DFT results

Ag4Ba3La [No. 123], (110) face, d_slab = 5.6 Å by r2SCAN meta-GGA => electronic density of states near the Fermi level (within about 0.2 eV) 0.840 states/eV per atom
Sc4IrCu2Zn [R-3m], (10-10) surface, 6.6 Å film by r2SCAN+D3(BJ)-ATM => electronic density of states near the Fermi level (within about 0.2 eV) 0.723 states/eV per atom
MgLa2Zn [P4/mmm], (110) surface, 5.3 Å film by HSE06 hybrid DFT => electronic density of states near the Fermi level (within about 0.2 eV) 0.612 states/eV per atom
Se4SnZr [No. 10] by rev-vdW-DF2 => electronic density of states near the Fermi level (within about 0.2 eV) 0.292 states/eV per atom
Nb8Rh [No. 139], (110) face, d_slab = 13.7 Å by DFT (PBEsol) => electronic density of states near the Fermi level (within about 0.2 eV) 0.907 states/eV per atom
CaAuZn3 [Cmcm], (110) surface, 5.1 Å film by vdW-DF3-opt2 (remark: doubtful) => electronic density of states near the Fermi level (within about 0.2 eV) 0.460 states/eV per atom
IrPtRh2 [No. 166], (11-20) face, d_slab = 5.4 Å by r2SCAN+SOC => electronic density of states near the Fermi level (within about 0.2 eV) 1.770 states/eV per atom
Mn3Ni [No. 139], (100) face, d_slab = 3.5 Å by HISS (remark: doubtful) => electronic density of states near the Fermi level (within about 0.2 eV) 0.273 states/eV per atom, spin polarization near the Fermi level -5.07 %
ordered Sn0.5Ge3.5C [No. 119], (100) face, d_slab = 5.6 Å by DFT (PBEsol) (remark: doubtful: the cells may differ in a second way, such as a distortion that only some of them made, so their differences needn't come from the stated change) => electronic density of states near the Fermi level (within about 0.2 eV) 0.344 states/eV per atom
Pt2Rh [No. 141], (001) face, d_slab = 17.4 Å by r2SCAN meta-GGA => electronic density of states near the Fermi level (within about 0.2 eV) 1.729 states/eV per atom
dysprosium monosulfide [No. 225] by r2SCAN+SOC (remark: not the ground state) => electronic density of states near the Fermi level (within about 0.2 eV) 2.054 states/eV per atom, highest spin moment of any atom 4.283 μB, max. abs. orbital moment on a single atom 0.974 μB
Hf2NTi [No. 71], (100) face, d_slab = 11.3 Å by r2SCAN+D3(BJ)-ATM => electronic density of states near the Fermi level (within about 0.2 eV) 0.831 states/eV per atom
Ir8Mo [No. 139], (100) face, d_slab = 8.1 Å by r2SCAN meta-GGA => electronic density of states near the Fermi level (within about 0.2 eV) 0.949 states/eV per atom
GaNi2Sc4Zn [No. 166] by r2SCAN meta-GGA => electronic density of states near the Fermi level (within about 0.2 eV) 0.623 states/eV per atom
Ti2VC [P63/mmc] by DFT (PBEsol) => electronic density of states near the Fermi level (within about 0.2 eV) 1.086 states/eV per atom
BaO6Ru2 [No. 55], (100) face, d_slab = 9.0 Å by mBEEF => electronic density of states near the Fermi level (within about 0.2 eV) 0.486 states/eV per atom
Co3Ni3W2 [No. 155], (10-10) face, d_slab = 3.9 Å by WC => electronic density of states near the Fermi level (within about 0.2 eV) 1.325 states/eV per atom, spin polarization near the Fermi level -35.44 %, highest spin moment of any atom 1.463 μB
Hf3Si2 [No. 127], (100) face, d_slab = 7.0 Å by DFT (PBEsol) => electronic density of states near the Fermi level (within about 0.2 eV) 1.040 states/eV per atom
CoFeMnTi [No. 216] by OFR2 (remark: doubtful) => electronic density of states near the Fermi level (within about 0.2 eV) 0.603 states/eV per atom, Fermi-surface average of vF 1.881 10⁵ m/s, spin polarization near the Fermi level 52.60 %, highest spin moment of any atom 2.837 μB
AuV8 [No. 139], (101) face, d_slab = 5.8 Å by HSE06 hybrid DFT => electronic density of states near the Fermi level (within about 0.2 eV) 0.804 states/eV per atom
ordered Sn0.25Ge0.75 [No. 148], (11-20) face, d_slab = 5.2 Å by r2SCAN meta-GGA => electronic density of states near the Fermi level (within about 0.2 eV) 0.342 states/eV per atom
Sr3Cu4Al2 [C2/m], (110) surface, 8.0 Å film by DFT (PBEsol) => electronic density of states near the Fermi level (within about 0.2 eV) 0.669 states/eV per atom
Mg3Y3CuZn2 [P-62m], (10-10) surface, 6.4 Å film by r2SCAN meta-GGA => electronic density of states near the Fermi level (within about 0.2 eV) 1.032 states/eV per atom
CaSnZn [No. 62], (001) face, d_slab = 11.9 Å by r2SCAN+SOC => electronic density of states near the Fermi level (within about 0.2 eV) 0.231 states/eV per atom
Mo3Ta2 [No. 123] by r2SCAN meta-GGA => electronic density of states near the Fermi level (within about 0.2 eV) 0.531 states/eV per atom
B19 TiPt [Pmma], (110) surface, 5.9 Å film by DFT (PBEsol) => electronic density of states near the Fermi level (within about 0.2 eV) 1.057 states/eV per atom
Al2FeSc [No. 123] by DFT (PBEsol) (remark: doubtful: it relaxed to a cell whose proportions differ from the given one's by over 8%) => electronic density of states near the Fermi level (within about 0.2 eV) 0.833 states/eV per atom, Fermi-surface average of vF 2.856 10⁵ m/s, spin polarization near the Fermi level 18.57 %, Hill shear modulus 76.98 GPa, E_VRH 189.6 GPa, elastic stiffness c11 194.4 GPa
Au5SrZn [No. 119], (100) face, d_slab = 10.7 Å by r2SCAN+SOC (remark: doubtful) => electronic density of states near the Fermi level (within about 0.2 eV) 0.306 states/eV per atom
Y2Mo2Ge2C [C2/m], (100) surface, 13.7 Å film by HSE06 hybrid DFT => electronic density of states near the Fermi level (within about 0.2 eV) 0.315 states/eV per atom
GaSc2Zn, (110) slab, thickness ≈ 9 Å, Al substituted for the outermost Ga by DFT (PBEsol) => electronic density of states near the Fermi level (within about 0.2 eV) 0.984 states/eV per atom
BaCu2Mg [No. 166], (11-20) face, d_slab = 6.8 Å by r2SCAN+SOC (remark: doubtful) => electronic density of states near the Fermi level (within about 0.2 eV) 0.489 states/eV per atom
Ag4Si [No. 114], (110) face, d_slab = 7.7 Å by HSE06 hybrid DFT (remark: doubtful) => electronic density of states near the Fermi level (within about 0.2 eV) 0.194 states/eV per atom